Computed values

Within DFT (r2SCAN), NaCu3Al9 (C2/m, monoclinic) is found to have a formation energy per atom of -0.10 eV/atom.

BaTe3 (P-421m, tetragonal) was studied in r2SCANh, where its static k value equals 18.2.

BiGaO3 (Pcca, orthorhombic) was studied in r2SCANh, where its calculated smallest direct gap equals 3.16 eV, its calculated band gap with SOC equals 2.91 eV, its theoretical density equals 7.85 g cm⁻³ and its decomposition energy ΔEd (compound minus competing phases) equals 19 meV per atom.

FeCo3Al2 (P4/mmm, tetragonal) (start: r²SCAN) was studied in G0W0 from r2SCAN, where its quasiparticle residue ZF at the Fermi surface in G₀W₀ starting from r2SCAN equals 0.64, its quasiparticle band narrowing at the Fermi energy (G₀W₀ on top of r²SCAN) equals 11 % and its occupied bandwidth from G₀W₀ on top of r²SCAN equals 11.32 eV.

Ba(BF4)2 (C2/m, monoclinic) was studied in the Bethe-Salpeter equation (on r2SCAN's bands), where its BSE binding energy of the lowest singlet exciton equals 1.946 eV, its splitting between the lowest singlet and the first non-dark singlet equals 124 meV and its energy of the first bright exciton relative to the lowest singlet exciton equals 124 meV.

RbPSe3 (P3121) was studied in HSE06 with spin-orbit coupling where it matters, at 300 K, where its m*_DOS,h (HSE06) equals 4.89 m_e.

CuInSiTe4 (I-4, tetragonal) was studied in Boltzmann equation in r2SCAN, where its κL anisotropy (max/min) at room temperature from the r²SCAN phonon BTE equals 1.48, its minimum principal component of κph(300 K) from the BTE at the r²SCAN level equals 3.60 W/(m K), its mean phonon Γ/ω (r2SCAN, 300 K) equals 1.2 % and its lattice thermal conductivity (κxx + κyy + κzz)/3 at room temperature (r2SCAN, BTE) equals 4.18 W/(m K).

In experiments on MgSe (phase not stated), the formation enthalpy is -272.9 kJ/mol. zinc-blende MgSe (F-43m) was studied in r2SCAN+rVV10, where its formation energy per atom equals -1.45 eV/atom.

Within DFT (r2SCAN), Sc2TiO5 (Pnma) is found to have an electronic contribution to the dielectric constant from r2SCAN of 4.99.

Within HSE06+D3, (C5H6N5)2Cl2·H2O (P2/c, monoclinic) is found to have a formation energy per atom of -0.27 eV/atom.

Mg2ZnSe2S (Cmc21, orthorhombic) was studied in r2SCAN+rVV10, where its formation energy per atom equals -1.29 eV/atom.

AgMg2AlTe4 (I-42m, tetragonal) (bands: r2scan, direction: fastest, kelvin: 300, field: 20, length: 50) was studied in Monte Carlo on r2SCAN's valleys, where its average electron velocity over the first 50 nm at 20 kV/cm equals 0.85 10⁷ cm/s and its electron drift mobility in the field direction from Monte Carlo simulation equals 670 cm²/Vs.

PbLu2Se4 (Pnma) was studied in DFT (r2SCAN), where its modulus of elasticity in shear equals 29 GPa and its Young's modulus E equals 73 GPa.

AgZn2InPo4 (I-42m, tetragonal) was studied in Boltzmann equation in r2SCAN (remark: without scattering by electrons), where its κL anisotropy (max/min) at room temperature from the r²SCAN phonon BTE equals 1.18, its minimum principal component of κph(300 K) from the BTE at the r²SCAN level equals 1.76 W/(m K) and its average κL (r2SCAN, 300 K) equals 1.97 W/(m K).

ZnAl2GeN4 (Pmn21, orthorhombic) was studied in r2SCAN+rVV10, where its incompressibility equals 202 GPa.

Within r2SCAN+U, Mn2V3O8 (Pca21, orthorhombic) is found to have a theoretical density of 4.50 g cm⁻³ and a decomposition energy ΔEd (compound minus competing phases) of 38 meV per atom.

Within r2SCAN+rVV10, Cd4B6O13 (I-43m, cubic) is found to have an incompressibility of 190 GPa.

brownmillerite Sr2In2O5 (Ima2, orthorhombic) was studied in r2SCAN's bands fitted to HSE06's (with spin-orbit coupling), where its input bandgap (HSE06+SOC) equals 2.31 eV.

Na5WO4N (Cmc21, orthorhombic) was studied in r2SCAN+rVV10, where its formation energy per atom equals -1.74 eV/atom.

ordered Hf0.25Zr0.75N (Pm-3m, cubic) was studied in phonons alone in PBEsol, at 300 K, where its electronic mean free path ℓ at room temperature equals 6.3 nm.

RbAlTi3O8 (Cm, monoclinic) was studied in DFT (r2SCAN), where its incompressibility equals 154 GPa.

Within DFT (r2SCAN), a L21 Pd2MnGe(331) slab is found to have a work function Φ of 4.70 eV.

a Mn3Pd20P6(100) slab (Fm-3m, cubic) was studied in DFT (r2SCAN), where its work function Φ equals 4.82 eV.

Within HSE06, on the structure from r2SCAN+U, of the electrons alone, at long wavelengths, Cs2Fe2ZrMo6O24 (P-1, triclinic) is found to have a birefringence Δn of 0.015 and an optical refractive index of 1.831.

Cu2CdGeTe3Se (Cm) was studied in hybrid DFT (HSE06), where its V/N equals 27.4 Å3/atom.

a Hf6Zr3N(310) slab (Cmc21, orthorhombic) was studied in DFT (r2SCAN), where its γ_surf equals 1.98 J/m^2.

Within strained cells' levels (r2SCAN, without spin-orbit coupling), pyrite-type MgSe2 (Pa-3, cubic) (temperature: 900, bands: hse06, carriers: holes, doping: 19) is found to have a deformation potential E_def of the valence band of 1.3 eV.

Within DFT (r2SCAN), RbBiO2 (C2/c) is found to have an electronic dielectric constant of 3.70, a min. optical phonon freq. (Γ point) of 59 cm-1, a maximum phonon frequency ω_max at Γ (with NAC) of 592 cm-1, a frequency of the softest polar mode of 87 cm-1 and a birefringence in the static limit of 2.31.

C15 CaNi2 (Fd-3m, cubic) was studied in DFT (r2SCAN), where its V/N equals 14.9 Å3/atom.

a HfTaN(01-12) slab (P3m1, trigonal) was studied in DFT (r2SCAN), where its γ_surf equals 2.81 J/m^2.

Within DFT (r2SCAN), the (110) surface of CsNdHgSe3 (Cmcm) is found to have a γ_surf of 0.35 J/m^2.

Within Boltzmann equation in r2SCAN, CuMg2GaS4 (I-42m, tetragonal) is found to have a ratio of coherence conductivity κc to total lattice thermal conductivity κL at room temperature (BTE with the r2SCAN functional) of 2.74 %, a κL anisotropy (max/min) at room temperature from the r²SCAN phonon BTE of 1.16, a minimum principal component of κph(300 K) from the BTE at the r²SCAN level of 5.86 W/(m K), a mean phonon Γ/ω (r2SCAN, 300 K) of 2.3 % and a lattice thermal conductivity (κxx + κyy + κzz)/3 at room temperature (r2SCAN, BTE) of 6.48 W/(m K).